Within BLYP, cubic MgBa<sub>3</sub>Se<sub>4</sub> (Pm-3m) (remark: doubtful: it includes the strain energy of another functional's geometry) is found to have a formation enthalpy of -1.9 eV per atom.

tetragonal ScGe<sub>2</sub>NbO<sub>8</sub> (I-4m2) was studied in GGA-PBEsol, where its formation enthalpy equals -2.4 eV per atom.

Within HSE, monoclinic NiCo<sub>2</sub>Ru<sub>2</sub> (P2/m) (under biaxial strain of -1% in the (001) plane) (remark: doubtful) is found to have an atomic volume of 13 Å³/atom.

Within SevenNet-0+D3(BJ) (machine-learned potential), Pb2AlTaO6 (Fm-3m) is found to have an atomic volume of 12 Å³/atom.

Within r2SCAN+D3(BJ), 1T-platinum diselenide (P-3m1) ([11-20] axis strained uniaxially by +0.5%) is found to have a mean transverse strain ε<sub>trans</sub> of -0.302 %.

Within HSE, tetragonal Al<sub>5</sub>CoTa (P4/mmm) is found to have a c<sub>33</sub> of 274.1 GPa, a c<sub>44</sub> of 75.46 GPa, a Poisson's ratio (Voigt–Reuss–Hill average) of 0.252, a v<sub>L</sub> (polycrystal) of 6.499 km s⁻¹, a polycrystalline transverse sound velocity of 3.742 km s⁻¹ and a Debye characteristic temperature from elastic data of 500.9 K.

Within GGA-PBEsol, orthorhombic CoPdCaP<sub>2</sub> (F222) is found to have a mean density of states in a window of roughly ±0.4 eV centred on E<sub>F</sub> of 0.588 states/eV per atom, a spin polarization near the Fermi level of -24.54 %, a highest phonon frequency at q = 0 for the cell used in the calculation of 394.3 cm-1 and a maximum spin magnetic moment on a single atom of 0.829 μ_B.

rhombohedral Zn<sub>3</sub>Hg<sub>4</sub>Se<sub>2</sub>Te<sub>5</sub> (R3m) (under biaxial strain of +2.4% in the (11-20) plane) was studied in HISS+SOC, where its atomic volume equals 31 Å³/atom.